Calculated properties

According to PBEsol+DMFT, PdNi₂Ga intermetallic (P4/mmm) (biaxial ε∥ = +1.6%, (110) plane) has a largest persistent d-electron local moment in the paramagnet of 0.289 Bohr magnetons, a largest instantaneous d-electron local moment of 1.024 Bohr magnetons and a quasiparticle mass renormalization of 2.062. At the PBEsol+DMFT level, MgIrNiGa (I-4m2) shows a largest persistent d-electron local moment in the paramagnet of 0.094 Bohr magnetons, a largest instantaneous d-electron local moment of 0.943 Bohr magnetons and a quasiparticle mass renormalization of 1.223. According to PBEsol+DMFT, Ta₃WCo₂ intermetallic (Fmm2) (biaxial ε∥ = -0.75%, (001) plane) has a largest persistent d-electron local moment in the paramagnet of 0.068 Bohr magnetons, a largest instantaneous d-electron local moment of 1.439 Bohr magnetons and a quasiparticle mass renormalization of 1.075. At the PBEsol+DMFT level, rhombohedral MoS₂ (biaxial ε∥ = -1.6%, (0001) plane) shows a largest persistent d-electron local moment in the paramagnet of 0.000 Bohr magnetons and a largest instantaneous d-electron local moment of 1.723 Bohr magnetons. According to PBEsol+DMFT, NiAs-type CoS has a largest persistent d-electron local moment in the paramagnet of 0.275 Bohr magnetons, a largest instantaneous d-electron local moment of 1.415 Bohr magnetons and a quasiparticle mass renormalization of 1.581. According to PBEsol+DMFT, ScTi (P-3m1) (2 + 2 superlattice) has a largest persistent d-electron local moment in the paramagnet of 0.165 Bohr magnetons, a largest instantaneous d-electron local moment of 1.678 Bohr magnetons and a quasiparticle mass renormalization of 1.093. At the PBEsol+DMFT level, molybdenum ruthenium iridium oxide (MoRuIrO₆) (P3m1) (biaxial ε∥ = +1%, (0001) plane) shows a largest persistent d-electron local moment in the paramagnet of 1.822 Bohr magnetons and a largest instantaneous d-electron local moment of 2.167 Bohr magnetons. According to PBEsol+DMFT, Mn₂GeTe₄ (I4̄2m) has a largest persistent d-electron local moment in the paramagnet of 4.679 Bohr magnetons and a largest instantaneous d-electron local moment of 4.716 Bohr magnetons. At the PBEsol+DMFT level, Z phase (CrTaN) (biaxial ε∥ = -0.75%, (001) plane) shows a largest persistent d-electron local moment in the paramagnet of 0.103 Bohr magnetons, a largest instantaneous d-electron local moment of 1.865 Bohr magnetons and a quasiparticle mass renormalization of 1.192. According to PBEsol+DMFT, In₂TeMoO₈ (Cmmm) has a largest persistent d-electron local moment in the paramagnet of 0.522 Bohr magnetons, a largest instantaneous d-electron local moment of 1.612 Bohr magnetons and a quasiparticle mass renormalization of 1.483. At the PBEsol+DMFT level, platinum rhodium silicide (PtRhSi) (F4̄3m) shows a largest persistent d-electron local moment in the paramagnet of 0.054 Bohr magnetons, a largest instantaneous d-electron local moment of 1.160 Bohr magnetons and a quasiparticle mass renormalization of 1.058. At the PBEsol+DMFT level, nickel germanide (NiGe) (P4/nmm) (biaxial ε∥ = -4.5%, (110) plane) shows a largest persistent d-electron local moment in the paramagnet of 0.040 Bohr magnetons, a largest instantaneous d-electron local moment of 0.967 Bohr magnetons and a quasiparticle mass renormalization of 1.149.